DFT results

DFT (r2SCAN) gives zinc-blende aluminium nitride a maximum longitudinal piezoelectric stress coefficient of 0.59 C/m2, a max. longitudinal piezo coefficient d of 1.5 pC/N, a max. piezo charge constant d (shear mode) of 2.6 pC/N, an absolute value of the hydrostatic piezoelectric modulus d$_h$ of 0.0 pC/N, a largest longitudinal open-circuit electric field per unit uniaxial stress of 20.7 mV m/N and a max. thickness-mode k² of 1.0 %.
DFT (r2SCAN) gives 15R-carborundum a maximum longitudinal piezoelectric stress coefficient of 0.07 C/m2, a max. longitudinal piezo coefficient d of 0.1 pC/N, a max. piezo charge constant d (shear mode) of 0.1 pC/N, an absolute value of the hydrostatic piezoelectric modulus d$_h$ of 0.1 pC/N, a largest longitudinal open-circuit electric field per unit uniaxial stress of 1.5 mV m/N and a max. thickness-mode k² of 0.0 %.
r2SCAN+U and HSE06 gives monoclinic O$_9$Sr$_2$V$_3$ (space group Cc) a maximum longitudinal piezoelectric stress coefficient of 0.73 C/m2, a max. longitudinal piezo coefficient d of 7.5 pC/N, a max. piezo charge constant d (shear mode) of 8.1 pC/N, an absolute value of the hydrostatic piezoelectric modulus d$_h$ of 4.8 pC/N, a largest longitudinal open-circuit electric field per unit uniaxial stress of 54.6 mV m/N and a max. thickness-mode k² of 3.1 %.
r2SCAN+rVV10 and r2SCAN predicts that monoclinic aluminium telluride (space group Cc) has a maximum longitudinal piezoelectric stress coefficient of 0.18 C/m2, a max. longitudinal piezo coefficient d of 3.3 pC/N, a max. piezo charge constant d (shear mode) of 5.0 pC/N, an absolute value of the hydrostatic piezoelectric modulus d$_h$ of 1.4 pC/N, a largest longitudinal open-circuit electric field per unit uniaxial stress of 40.0 mV m/N and a max. thickness-mode k² of 0.6 %.
DFT (r2SCAN) predicts that tetragonal indium orthotantalate (space group I4$_1$md) has a maximum longitudinal piezoelectric stress coefficient of 0.53 C/m2, a max. longitudinal piezo coefficient d of 1.3 pC/N, a max. piezo charge constant d (shear mode) of 1.5 pC/N, an absolute value of the hydrostatic piezoelectric modulus d$_h$ of 1.4 pC/N, a largest longitudinal open-circuit electric field per unit uniaxial stress of 7.3 mV m/N and a max. thickness-mode k² of 0.4 %.
r2SCAN+rVV10 and r2SCAN gives monoclinic I$_4$Tl$_2$Zn (space group P2$_1$) a maximum longitudinal piezoelectric stress coefficient of 0.31 C/m2, a max. longitudinal piezo coefficient d of 15.9 pC/N, a max. piezo charge constant d (shear mode) of 16.2 pC/N, an absolute value of the hydrostatic piezoelectric modulus d$_h$ of 8.7 pC/N, a largest longitudinal open-circuit electric field per unit uniaxial stress of 134 mV m/N and a max. thickness-mode k² of 3.4 %.
r2SCAN+rVV10 and r2SCAN gives SrHgGeSe4 (space group Ama2) a maximum longitudinal piezoelectric stress coefficient of 0.18 C/m2, a max. longitudinal piezo coefficient d of 3.0 pC/N, a max. piezo charge constant d (shear mode) of 6.2 pC/N, an absolute value of the hydrostatic piezoelectric modulus d$_h$ of 4.4 pC/N, a largest longitudinal open-circuit electric field per unit uniaxial stress of 25.9 mV m/N and a max. thickness-mode k² of 0.4 %.
r2SCAN+rVV10 and r2SCAN predicts that Ag3TaTe2Se2 (space group Cmm2) has a maximum longitudinal piezoelectric stress coefficient of 0.11 C/m2, a max. longitudinal piezo coefficient d of 6.4 pC/N, a max. piezo charge constant d (shear mode) of 14.2 pC/N, an absolute value of the hydrostatic piezoelectric modulus d$_h$ of 1.2 pC/N, a largest longitudinal open-circuit electric field per unit uniaxial stress of 112 mV m/N and a max. thickness-mode k² of 0.6 %.
r2SCAN+rVV10 and r2SCAN gives ZnGaAlTe3Se (space group P1) a maximum longitudinal piezoelectric stress coefficient of 0.10 C/m2, a max. longitudinal piezo coefficient d of 1.5 pC/N, a max. piezo charge constant d (shear mode) of 3.0 pC/N, an absolute value of the hydrostatic piezoelectric modulus d$_h$ of 0.4 pC/N, a largest longitudinal open-circuit electric field per unit uniaxial stress of 16.8 mV m/N and a max. thickness-mode k² of 0.1 %.
DFT (r2SCAN) predicts that orthorhombic Ca$_2$LaN$_4$Ta (space group Pmn2$_1$) has a maximum longitudinal piezoelectric stress coefficient of 1.89 C/m2, a max. longitudinal piezo coefficient d of 83.5 pC/N, a max. piezo charge constant d (shear mode) of 90.9 pC/N, an absolute value of the hydrostatic piezoelectric modulus d$_h$ of 23.7 pC/N, a largest longitudinal open-circuit electric field per unit uniaxial stress of 247 mV m/N and a max. thickness-mode k² of 22.7 %.
DFT (r2SCAN) predicts that monoclinic CGa$_3$N$_3$Si (space group Pm) has a maximum longitudinal piezoelectric stress coefficient of 0.70 C/m2, a max. longitudinal piezo coefficient d of 1.9 pC/N, a max. piezo charge constant d (shear mode) of 3.0 pC/N, an absolute value of the hydrostatic piezoelectric modulus d$_h$ of 0.5 pC/N, a largest longitudinal open-circuit electric field per unit uniaxial stress of 19.8 mV m/N and a max. thickness-mode k² of 1.1 %.
r2SCAN+rVV10 and r2SCAN predicts that CaBr2·6H2O (space group P321) has a maximum longitudinal piezoelectric stress coefficient of 0.01 C/m2, a max. longitudinal piezo coefficient d of 0.5 pC/N, a max. piezo charge constant d (shear mode) of 3.0 pC/N, an absolute value of the hydrostatic piezoelectric modulus d$_h$ of 0.0 pC/N, a largest longitudinal open-circuit electric field per unit uniaxial stress of 9.9 mV m/N and a max. thickness-mode k² of 0.0 %.
r2SCAN+U and HSE06 gives GeV3O9 (space group Cc) a maximum longitudinal piezoelectric stress coefficient of 0.14 C/m2, a max. longitudinal piezo coefficient d of 2.2 pC/N, a max. piezo charge constant d (shear mode) of 2.7 pC/N, an absolute value of the hydrostatic piezoelectric modulus d$_h$ of 1.3 pC/N, a largest longitudinal open-circuit electric field per unit uniaxial stress of 26.2 mV m/N and a max. thickness-mode k² of 0.3 %.
DFT (r2SCAN) gives half-Heusler AuSnY (space group F-43m) a maximum longitudinal piezoelectric stress coefficient of 0.45 C/m2, a max. longitudinal piezo coefficient d of 4.6 pC/N, a max. piezo charge constant d (shear mode) of 7.9 pC/N, an absolute value of the hydrostatic piezoelectric modulus d$_h$ of 0.0 pC/N, a largest longitudinal open-circuit electric field per unit uniaxial stress of 24.8 mV m/N and a max. thickness-mode k² of 0.7 %.
r2SCAN+rVV10 and r2SCAN predicts that monoclinic AgP$_3$Se$_6$ (space group C2) has a maximum longitudinal piezoelectric stress coefficient of 2.28 C/m2, a max. longitudinal piezo coefficient d of 79.5 pC/N, a max. piezo charge constant d (shear mode) of 130 pC/N, an absolute value of the hydrostatic piezoelectric modulus d$_h$ of 41.5 pC/N, a largest longitudinal open-circuit electric field per unit uniaxial stress of 170 mV m/N and a max. thickness-mode k² of 31.5 %.
DFT (r2SCAN) gives monoclinic AlGa$_3$N$_4$ (space group Pm) a maximum longitudinal piezoelectric stress coefficient of 0.89 C/m2, a max. longitudinal piezo coefficient d of 2.9 pC/N, a max. piezo charge constant d (shear mode) of 4.1 pC/N, an absolute value of the hydrostatic piezoelectric modulus d$_h$ of 0.0 pC/N, a largest longitudinal open-circuit electric field per unit uniaxial stress of 31.0 mV m/N and a max. thickness-mode k² of 2.1 %.